Simulation summary

formula & system & functional & remark & transition-state energy (relative to the separated reactants) [eV] & activation barrier (from the adsorbed state) [eV] & reaction energy (from the separated reactants to the adsorbed products) [eV] & reaction energy (from the separated reactants to the separated products) [eV] \\
\hline
amorphous SiO2 surface with an OH density of 4.1 nm⁻² & reaction [C2H2N3]* + Hf(NMe2)4 → NMe2* + [C2H2N3]Hf(NMe2)3 (Hf(NMe2)4 = tetrakis(dimethylamido)hafnium) at a full inhibitor layer of 1,2,4-triazole (bound by triazole + OH* → C2H2N3* + H2O; 3.4 per nm²), less one molecule per cell,, A = 1.45 nm² per cell & HSE06-D3(BJ)//r2SCAN+rVV10 & not checked against measurements; one patch of a glass that a learned potential made; the slab has a lower form & -0.69 & 0.37 & -2.02 & -0.79 \\